DFT results

Calculations on hexagonal Sc2As [P-62m, No. 189] with LDA yield a formation energy from the elements of -1.06 eV per atom.
With PBEsol, we obtain for tetragonal V7Si [I4/mmm, No. 139] a formation energy from the elements of -0.19 eV per atom.
Calculations on cubic ordered PuAs0.25P0.75 [Pm-3m, No. 221] with SevenNet-0 (machine-learned potential) yield a formation energy from the elements of -1.20 eV per atom.
Calculations on rhombohedral MoPd3Se8 [R-3, No. 148] with r²SCAN (remark: doubtful: a missing or small moment may come from starting with too little spin, or none) yield a formation energy from the elements of -0.31 eV per atom.
Calculations on monoclinic Sn2GeTe2Se2 [C2/m, No. 12] with AM05 (remark: doubtful: it includes the strain energy of another functional's geometry) yield a formation energy from the elements of -0.21 eV per atom.
With LDA, we obtain for orthorhombic Ag6ZrSnSe8 [Amm2, No. 38] (remark: doubtful: it includes the strain energy of another functional's geometry) a formation energy from the elements of -0.22 eV per atom.
Calculations on tetragonal Hf4VN4 [I4/m, No. 87] with r2SCAN+SOC (remark: doubtful: it includes the strain energy of another functional's geometry) yield a formation energy from the elements of -1.60 eV per atom.
With vdW-DF, we obtain for Sn2Cd2PbSeTe4 [Cmmm] (remark: doubtful: it includes the strain energy of another functional's geometry) a formation energy from the elements of -0.32 eV per atom.
Calculations on Zr4Co3NiSi4 [Pm] with MS-PBEl (remark: doubtful: it includes the strain energy of another functional's geometry) yield a formation energy from the elements of -0.84 eV per atom.
With HSE06, we obtain for monoclinic ordered CdS0.75Te0.25 [Cm, No. 8] a formation energy from the elements of -0.70 eV per atom.
Calculations on Sc3CuCd3Si2 [P-62m] with PBEsol yield a formation energy from the elements of -0.48 eV per atom.
With r²SCAN, we obtain for orthorhombic Ti6Co2NiPd3 [Cmmm, No. 65] a formation energy from the elements of -0.41 eV per atom.
With LDA, we obtain for tetragonal SrZnSb2 [I4/mmm, No. 139] (remark: doubtful: it includes the strain energy of another functional's geometry) a formation energy from the elements of -0.57 eV per atom.
Calculations on monoclinic FeMoCo16 [C2/m, No. 12] with r²SCAN (remark: doubtful) yield a formation energy from the elements of 0.04 eV per atom.
Calculations on monoclinic Lu4SO7 [Cm, No. 8] with r²SCAN yield a formation energy from the elements of -2.84 eV per atom.
Calculations on orthorhombic Mg2CdY3PtCu2 [Amm2, No. 38] with r²SCAN yield a formation energy from the elements of -0.49 eV per atom.